First-principles data

## intermetallic MnFe3Co2 in Cmmm, (010) surface plane, 6.0 Å slab
DFT (LDA) results
density of states within about 0.2 eV of the Fermi level: 1.248 states/eV per atom
spin polarisation near the Fermi level: 7.83 %
largest spin moment on one atom: 2.613 μB

## intermetallic Nb2Mo3 in R-3m, (10-11) surface plane, 11.2 Å slab
HSEsol results
density of states within about 0.2 eV of the Fermi level: 0.580 states/eV per atom

## intermetallic Ti2NiAl3 in P63/mmc, (10-10) surface plane, 4.4 Å slab
r²SCAN+SOC results
density of states within about 0.2 eV of the Fermi level: 0.762 states/eV per atom
largest spin moment on one atom: 0.785 μB
largest orbital moment on one atom, in size: 0.007 μB

## V3B4 (vanadium boride) in Immm, (010) surface plane, 7.5 Å slab
HISS results
density of states within about 0.2 eV of the Fermi level: 0.264 states/eV per atom

## ordered LaGa0.8Al0.2 in P4/mmm, (101) surface plane, 10.9 Å slab
DFT-HSE06 results
density of states within about 0.2 eV of the Fermi level: 0.533 states/eV per atom

## intermetallic Ta2Pt4Ni3, (001) film, slab thickness of about 8 Å, indexed in the ordered cell, Ni atoms nearest the surface replaced with Cu
LDA (VWN) results
density of states within about 0.2 eV of the Fermi level: 0.817 states/eV per atom

## CoPt3 in I4/mmm, (100) surface, 5.7 Å film
DFT-PBEsol results
density of states within about 0.2 eV of the Fermi level: 1.463 states/eV per atom
largest spin moment on one atom: 2.066 μB

## TaSnPtS6 (tantalum tin platinum sulfide) in Cm, sheet, 2-layer slab
HSEsol results
density of states within about 0.2 eV of the Fermi level: 0.292 states/eV per atom